First-principles data

DFT (r2SCAN) predicts that Cr$_4$MgS$_8$ (R$\bar{3}$m) has a volume of 18.3 Å³/atom.

DFT (r2SCAN) predicts that Ti3Zn2N (P4132) has an electrons per atom (filled shells, Ti 3d) of 2.9, a band centre from the Fermi level (filled shells, Ti 3d) of -1.85 eV, an electrons per atom (filled shells, Zn 3d) of 9.9, a band centre from the Fermi level (filled shells, Zn 3d) of -7.30 eV, an electrons per atom (filled shells, N 2p) of 4.2 and a band centre from the Fermi level (filled shells, N 2p) of -4.77 eV.